Computed values

A complex of Mg replacing Hf and Mg replacing Hf in HfO₂ (Pca2₁, #29) (charge -1, spin 1/2, about C1 symmetry, nucleus: Mg with 7 O at 1.95 to 2.35 Å, part of the defect, 2.06 Å from the atom with the most spin) was studied in DFT-HSE06 (remark: this charge is never the stable one; the electron may be partly the host's own), where its Voronoi spin population of the atom equals -0.002 electrons and its site-projected net spin of p character (PAW sphere) equals -0.001 electrons.